single molybdenum adatom at a close-packed step of W(110) by r2SCAN+rVV10 (remark: the slab's magnetism may be an artefact) -> shortest distance to an W atom at the bottom of the step 2.42 angstrom, Bader atomic charge at the step foot -0.07 e, magnitude of the Hirshfeld spin moment at the step's foot 0.00 μ_B